[vdW-DF] orthorhombic CrMoFe (Cmmm) (remark: doubtful: it includes the strain energy of another functional's geometry): alloy formation enthalpy from the Fmmm parent compounds Cr2Fe and Mo2Fe = -34.53 meV atom⁻¹
[SCAN+rVV10] Cr3MoFe2 (Amm2) (remark: doubtful: it includes the strain energy of another functional's geometry): alloy formation enthalpy from the Fmmm parent compounds Cr2Fe and Mo2Fe = -44.15 meV atom⁻¹
[GGA-PBEsol] orthorhombic CrMo3Fe2 (Amm2) (remark: doubtful: the cell and its end members may not have kept one structure): alloy formation enthalpy from the Fmmm parent compounds Cr2Fe and Mo2Fe = -13.94 meV atom⁻¹